1. monoclinic HfO2 in P21/c, Pb on Hf's site, net spin 0 μB at charge 0 and 1 μB at charge -1: DD-r2SCAN (remark: one charge is never the lowest (negative U)) mass-weighted displacement ΔQ between the charge states (0/-1) 1.81 amu^½ Å, largest displacement of an atom between the charge states (0/-1) 0.15 Å
2. Si(CH3)(OC(CF3)(CHC(CF3)(O))) adsorbed on Ir(111): r2SCAN+rVV10//rev-vdW-DF2 (remark: the same calculation in rev-vdW-DF2 missed its lab check) formation energy (against CH4(g), SiH4(g), H2O(g), HF(g) and H2(g)) 6.19 eV
3. BH2N(C(CH3)(NCH3))(CH3)(ad) on the cobalt (0001) crystal face: rev-vdW-DF2 zero-point energy change on adsorption 0.01 eV, net Bader charge on the adsorbate -0.38 e, work function change on adsorption (one adsorbate per 0.85 nm²) -1.88 eV, highest harmonic wavenumber of the adsorbate 3085 cm-1
4. isolated Br⁰–In⁰ atom pair, lowest electronic state found: scalar-relativistic r2SCAN energy of the next electron configuration found above the lowest (0.3 Å apart) 0.43 eV, energy of the next electron configuration found above the lowest (0.4 Å apart) 0.34 eV, energy of the next electron configuration found above the lowest (0.5 Å apart) 0.32 eV, energy of the next electron configuration found above the lowest (0.6 Å apart) 0.26 eV, energy of the next electron configuration found above the lowest (0.7 Å apart) 0.06 eV, energy of the next electron configuration found above the lowest (0.8 Å apart) 0.52 eV